First-principles data

| crystal | space group | theory | bulk modulus [GPa] | measured |
|---|---|---|---|---|
| Ti₂TaC₃ (titanium tantalum carbide) | Pnma | r2SCAN | 291 | - |
| Ba2MnSi2O7 | P-421m | r2SCAN+U | 88 | - |
| Sr₁₀Si₆F | I4̄2m | r2SCAN | 36 | - |
| Sc₅MgAl₄ intermetallic | P4/mmm | r2SCAN | 74 | - |
| Sc₂Zr₂Zn intermetallic | I4/mmm | r2SCAN | 78 | - |
| Ir₂AgB₂ (iridium silver boride) | I4/mmm | r2SCAN | 197 | - |
| Nb₅W₄Mn intermetallic | P4/mmm | r2SCAN | 201 | - |
| TiF₄ (titanium tetrafluoride) | P1̄ | r2SCAN+rVV10 | 20 | - |
| Sr₁₁In₃Al₄ intermetallic | Fm3̄m | r2SCAN | 26 | - |
| melilite-type Dy₂Be₂GeO₇ | - | r2SCAN | 169 | - |
| Ca₃Cu₂Ga₇ intermetallic | R3̄m | r2SCAN | 69 | - |
| Ba₂Y₃S₆ (barium yttrium sulfide) | C2/m | r2SCAN+rVV10 | 58 | - |
| perovskite-type YRh3B | Pm-3m | r2SCAN | 194 | - |
| Rh₃Si (rhodium silicide) | I4/mcm | r2SCAN | 252 | - |
| Sc6Ga2O | Fm-3m | r2SCAN | 86 | - |
| La₂Pd₅Zn₄ intermetallic | Fmmm | r2SCAN | 104 | - |
| Sr₅In₂P₆ (strontium indium phosphide) | Pbam | r2SCAN+rVV10 | 53 | - |
| Cr2TiS4 | C2/m | r2SCAN | 83 | - |
| NbRuRhGe (niobium ruthenium rhodium germanide) | I4̄m2 | r2SCAN | 243 | - |
| V₂Pd₆Au intermetallic | C2/m | r2SCAN | 173 | - |
| Ni | Fm-3m | r2SCAN | 220 | bulk modulus 177.3 GPa (293 K, unmagnetised, soft) |
| La₃Ta₂N₅Se₂ | I4/mmm | r2SCAN | 125 | - |
| La₂Rh₃PdAs₄ (lanthanum rhodium palladium arsenide) | P4̄m2 | r2SCAN | 134 | - |
| rhombohedral CsGeCl3 | R3m | r2SCAN+rVV10 | 15 | - |